DFT results

We ran r2SCAN+rVV10 on Rb2S6Sr2U (space group C2/m) and found that its magnitude of C_Q(Sr) is 25.4 MHz, its Sr NQR frequency ν_NQR (highest line) is 4.23 MHz, its uranium electric field gradient (V_zz) is 4.48 ×10²¹ V/m² and its asymmetry parameter η of the U EFG tensor is 0.01.

We ran r2SCAN+U+rVV10 on Cl8CuLi2Pu (space group P-1) and found that its magnitude of C_Q(Cu) is 80.4 MHz and its Cu NQR frequency ν_NQR (highest line) is 40.2 MHz.

When Al3La10Ru (space group P6_3/mmc) is calculated with r2SCAN meta-GGA, the magnitude of C_Q(Al) is 4.90 MHz and the Al NQR frequency ν_NQR (highest line) is 1.40 MHz.

When InSb3Zn3 (space group R-3) is calculated with r2SCAN+rVV10, the magnitude of C_Q(In) is 3.58 MHz, the In NQR frequency ν_NQR (highest line) is 0.597 MHz, the antimony electric field gradient (V_zz) is -2.65 ×10²¹ V/m², the asymmetry parameter η of the Sb EFG tensor is 0.81, the magnitude of C_Q(Sb) is 34.8 MHz and the Sb NQR frequency ν_NQR (highest line) is 9.50 MHz.

We ran r2SCAN meta-GGA on SSnY (space group P4/nmm) and found that its magnitude of C_Q(S) is 6.58 MHz and its S NQR frequency ν_NQR (highest line) is 3.29 MHz.

When As2HfMnO8 (space group I-4m2) is calculated with r2SCAN+U, the magnitude of C_Q(Hf) is 96.3 MHz and the Hf NQR frequency ν_NQR (highest line) is 20.6 MHz.

We ran r2SCAN meta-GGA on MoNb8Ti2 (space group C2/m) and found that its magnitude of C_Q(Mo) is 1.22 MHz and its Mo NQR frequency ν_NQR (highest line) is 0.336 MHz.

We ran r2SCAN meta-GGA on O6SbSr2Zn (space group I4/m) and found that its magnitude of C_Q(Zn) is 0.927 MHz, its Zn NQR frequency ν_NQR (highest line) is 0.278 MHz, its antimony electric field gradient (V_zz) is 0.41 ×10²¹ V/m², its asymmetry parameter η of the Sb EFG tensor is 0.00, its magnitude of C_Q(Sb) is 5.45 MHz and its Sb NQR frequency ν_NQR (highest line) is 1.63 MHz.

We ran r2SCAN+rVV10 on LiScIn2I6 (space group R3) and found that its magnitude of C_Q(Sc) is 1.31 MHz and its Sc NQR frequency ν_NQR (highest line) is 0.280 MHz.

When B3NiSc (space group Cmcm) is calculated with r2SCAN meta-GGA, the magnitude of C_Q(Ni) is 11.0 MHz and the Ni NQR frequency ν_NQR (highest line) is 5.73 MHz.

When In2Mg4SrZn (space group R-3m) is calculated with r2SCAN meta-GGA, the magnitude of C_Q(Zn) is 5.24 MHz, the Zn NQR frequency ν_NQR (highest line) is 1.57 MHz, the indium electric field gradient (V_zz) is 8.24 ×10²¹ V/m², the asymmetry parameter η of the In EFG tensor is 0.00, the magnitude of C_Q(In) is 154 MHz and the In NQR frequency ν_NQR (highest line) is 25.6 MHz.

We ran r2SCAN meta-GGA on GaMgZn11 (space group C2/m) and found that its magnitude of C_Q(Ga) is 6.28 MHz and its Ga NQR frequency ν_NQR (highest line) is 3.31 MHz.

When Ba2Ga6Ir (space group P-3m1) is calculated with r2SCAN meta-GGA, the magnitude of C_Q(Ga) is 43.9 MHz and the Ga NQR frequency ν_NQR (highest line) is 22.0 MHz.

When AsBiO5Ti (space group P-1) is calculated with r2SCAN+rVV10, the magnitude of C_Q(Ti) is 32.2 MHz, the Ti NQR frequency ν_NQR (highest line) is 6.85 MHz, the arsenic electric field gradient (V_zz) is -24.9 ×10²¹ V/m², the asymmetry parameter η of the As EFG tensor is 0.11, the magnitude of C_Q(As) is 187 MHz and the As NQR frequency ν_NQR (highest line) is 93.7 MHz.

We ran r2SCAN+U+rVV10 on K2PtCl6-type Br6MoRb2 and found that its magnitude of C_Q(Mo) is 7.91 MHz, its Mo NQR frequency ν_NQR (highest line) is 2.37 MHz, its bromine electric field gradient (V_zz) is 25.0 ×10²¹ V/m², its asymmetry parameter η of the Br EFG tensor is 0.33, its magnitude of C_Q(Br) is 186 MHz and its Br NQR frequency ν_NQR (highest line) is 94.9 MHz.

When Cu2SiZn (space group R-3m) is calculated with r2SCAN meta-GGA, the magnitude of C_Q(Zn) is 7.68 MHz, the Zn NQR frequency ν_NQR (highest line) is 2.30 MHz, the silicon electric field gradient (V_zz) is -3.37 ×10²¹ V/m² and the asymmetry parameter η of the Si EFG tensor is 0.00.

When BaPdSn2Si (space group I4mm) is calculated with r2SCAN meta-GGA, the magnitude of C_Q(Pd) is 57.8 MHz, the Pd NQR frequency ν_NQR (highest line) is 17.3 MHz, the tin electric field gradient (V_zz) is 15.7 ×10²¹ V/m², the asymmetry parameter η of the Sn EFG tensor is 0.64, the silicon electric field gradient (V_zz) is -2.81 ×10²¹ V/m² and the asymmetry parameter η of the Si EFG tensor is 0.00.

When CdGdKTe3 (space group Cmcm) is calculated with r2SCAN+rVV10, the magnitude of C_Q(Gd) is 255 MHz, the Gd NQR frequency ν_NQR (highest line) is 128 MHz, the cadmium electric field gradient (V_zz) is -4.72 ×10²¹ V/m² and the asymmetry parameter η of the Cd EFG tensor is 0.57.

We ran r2SCAN+rVV10 on C2H10N2O8P2Zn2 (space group C2/c) and found that its magnitude of C_Q(Zn) is 7.74 MHz, its Zn NQR frequency ν_NQR (highest line) is 2.16 MHz, its carbon electric field gradient (V_zz) is 3.91 ×10²¹ V/m², its asymmetry parameter η of the C EFG tensor is 0.40, its phosphorus electric field gradient (V_zz) is 0.82 ×10²¹ V/m² and its asymmetry parameter η of the P EFG tensor is 0.57.

We ran r2SCAN meta-GGA on Ge3NiRhSc (space group I4/mmm) and found that its magnitude of C_Q(Ni) is 13.8 MHz, its Ni NQR frequency ν_NQR (highest line) is 6.90 MHz, its rhodium electric field gradient (V_zz) is 3.38 ×10²¹ V/m² and its asymmetry parameter η of the Rh EFG tensor is 0.00.

We ran r2SCAN meta-GGA on ScMgHfAg (space group P4mm) and found that its magnitude of C_Q(Mg) is 1.99 MHz, its Mg NQR frequency ν_NQR (highest line) is 0.597 MHz, its hafnium electric field gradient (V_zz) is 6.59 ×10²¹ V/m², its asymmetry parameter η of the Hf EFG tensor is 0.00, its magnitude of C_Q(Hf) is 537 MHz and its Hf NQR frequency ν_NQR (highest line) is 115 MHz.

When C13H9F2NO (space group P-1) is calculated with r2SCAN+rVV10, the magnitude of C_Q(N) is 3.69 MHz and the N NQR frequency ν_NQR (highest line) is 2.99 MHz.

When GaMg3Sr2 (space group R-3m) is calculated with r2SCAN meta-GGA, the magnitude of C_Q(Mg) is 1.71 MHz, the Mg NQR frequency ν_NQR (highest line) is 0.472 MHz, the gallium electric field gradient (V_zz) is 3.30 ×10²¹ V/m², the asymmetry parameter η of the Ga EFG tensor is 0.00, the magnitude of C_Q(Ga) is 13.7 MHz and the Ga NQR frequency ν_NQR (highest line) is 6.83 MHz.

When InPd2Zn (space group P4/mmm) is calculated with r2SCAN meta-GGA, the magnitude of C_Q(Zn) is 0.462 MHz, the Zn NQR frequency ν_NQR (highest line) is 0.139 MHz, the indium electric field gradient (V_zz) is -4.17 ×10²¹ V/m², the asymmetry parameter η of the In EFG tensor is 0.00, the magnitude of C_Q(In) is 77.8 MHz and the In NQR frequency ν_NQR (highest line) is 13.0 MHz.

When Hf2FeNiBi2 (space group I-42d) is calculated with r2SCAN meta-GGA, the magnitude of C_Q(Bi) is 114 MHz and the Bi NQR frequency ν_NQR (highest line) is 17.8 MHz.

When KLiTe3Ti (space group P2_1/m) is calculated with r2SCAN+rVV10, the magnitude of C_Q(Li) is 0.029 MHz, the Li NQR frequency ν_NQR (highest line) is 0.014 MHz, the titanium electric field gradient (V_zz) is -1.46 ×10²¹ V/m², the asymmetry parameter η of the Ti EFG tensor is 0.28, the magnitude of C_Q(Ti) is 8.72 MHz and the Ti NQR frequency ν_NQR (highest line) is 1.85 MHz.

We ran r2SCAN meta-GGA on Al2CuFeRh2Ti2 (space group P-4m2) and found that its magnitude of C_Q(Al) is 1.66 MHz and its Al NQR frequency ν_NQR (highest line) is 0.439 MHz.

We ran r2SCAN meta-GGA on MnIrZn2 (space group I4/mmm) and found that its magnitude of C_Q(Zn) is 12.0 MHz and its Zn NQR frequency ν_NQR (highest line) is 3.61 MHz.

When C7H14NNaO9P2 (space group P-1) is calculated with r2SCAN+rVV10, the magnitude of C_Q(N) is 1.31 MHz and the N NQR frequency ν_NQR (highest line) is 1.20 MHz.

When Ta2NbRu3 (space group Pmma) is calculated with r2SCAN meta-GGA, the magnitude of C_Q(Nb) is 16.5 MHz and the Nb NQR frequency ν_NQR (highest line) is 2.69 MHz.

When InNiSe3Ta (space group P2_1/m) is calculated with r2SCAN meta-GGA, the magnitude of C_Q(In) is 73.5 MHz, the In NQR frequency ν_NQR (highest line) is 11.5 MHz, the tantalum electric field gradient (V_zz) is -10.2 ×10²¹ V/m², the asymmetry parameter η of the Ta EFG tensor is 0.57, the magnitude of C_Q(Ta) is 785 MHz and the Ta NQR frequency ν_NQR (highest line) is 162 MHz.

When Bi2CuTi6 (space group P-62m) is calculated with r2SCAN meta-GGA, the magnitude of C_Q(Bi) is 149 MHz and the Bi NQR frequency ν_NQR (highest line) is 24.8 MHz.